Calculated properties

## gas-phase insertion MoH2Cp2 + SiH2 → MoH(SiH3)Cp2
ωB97M-V//ωB97X-D3(BJ) results
Eckart tunneling correction factor for the highest transition state at 100 °C: 1
Eckart tunneling correction factor for the highest transition state at 200 °C: 1
Eckart tunneling correction factor for the highest transition state at 300 °C: 1
Eckart tunneling correction factor for the highest transition state at 400 °C: 1

## bare β-Si3N4(0001), surface N atom (bonded to 2 Si, and to B of the adsorbate; 0.3 Å below the adsorbate-free surface's top heavy atom) beside reacted BCl3 (split into BCl2 (on N and Si) and Cl (on Si)), coverage 0.67 per nm²
r2SCAN+rVV10 results
remark: the surface is metastable, as it has a lower form; other products may be lower
distance from N to its nearest bonded Si neighbour: 1.75 Å
longest N–Si bond: 1.76 Å
surface–adsorbate N–B bond length: 1.39 Å

## body-centred cubic tungsten (100) surface carrying one nitrogen adatom per surface cell, cell cross-section parallel to the surface: 161 Å²
PBEsol + Boltzmann transport results
remark: the same calculation in r2SCAN missed its lab check; the bare face reconstructs in this cell
surface diffuseness 1 − p (0 = fully specular): 0.666
surface-scattering contribution to the resistivity–thickness product per surface, thick-film limit: 11.52 μΩ cm nm
σ_diff per defect: 30.0 Å²
increase in ρt over the clean surface, normalized to 1 defect per nm²: 5.19 μΩ cm nm

## the aqueous equilibrium [Fe(H2O)6]³⁺ + CH3S⁻ ⇌ [Fe(CH3S)(H2O)5]²⁺ + H2O, ligand, in any protonation state: methanethiolate
PBE0-D3(BJ)/SMD//B3LYP-D4 with no outer waters results
remark: the same calculation in ωB97M-V/SMD missed its lab check; the method's mean absolute error on like measurements is 8.8 log units; a ligand is largely a radical, so the oxidation state is only formal
log stability constant (log₁₀ K) at 25 °C: 31.3